Calculated properties

crystal	symmetry	system	method	remark	result	experimental value
rhombohedral Se	R-3	-	DFT (LDA)	-	reciprocal of the direction-averaged inverse hole effective mass 1.224 m_e	Se (trigonal, P3121): hole mass 1.4 m_e (density-of-states)
Zn2SiO4-V	Imma	-3.6% (100) biaxial strain	DFT (PBEsol)	-	reciprocal of the direction-averaged inverse hole effective mass 1.155 m_e; E_strained − E_unstrained 26.03 meV per atom; average in-plane normal stress (+ tensile, − compressive) -11.77 GPa	-
Lu3NbO7 (lutetium niobium oxide)	Pnma	-	DFT (PBEsol)	-	reciprocal of the direction-averaged inverse hole effective mass 1.801 m_e; Voigt–Reuss–Hill shear modulus 80.16 GPa; polycrystalline Young's modulus (Hill) 203.2 GPa; ν (Hill average) 0.268; speed of sound (longitudinal, polycrystalline) 5.354 km/s	-
C6H16I2N2Pd	C2/c	at p = 3 GPa	r²SCAN+rVV10	doubtful	reciprocal of the direction-averaged inverse hole effective mass 1.653 m_e	-
C2H7N3S2	P-1	at p = 1 GPa	rVV10	doubtful	reciprocal of the direction-averaged inverse hole effective mass 3.477 m_e	-
KBe2BO3F2	R32	-	DFT (PBEsol)	doubtful	reciprocal of the direction-averaged inverse hole effective mass 2.560 m_e	-
ScGeBiTe4	-	two-dimensional (2D) nanosheet, +0.75% in-plane biaxial strain	DFT (r2SCAN)	-	reciprocal of the direction-averaged inverse hole effective mass 0.482 m_e; E_strained − E_unstrained 0.734 meV per atom; mean in-plane stress (σxx + σyy)/2 (negative in compression) 0.831 N/m	-
Cs2BaCd2S4 (cesium barium cadmium sulfide)	C2/m	-	DFT (r2SCAN)	doubtful	reciprocal of the direction-averaged inverse hole effective mass 1.672 m_e	-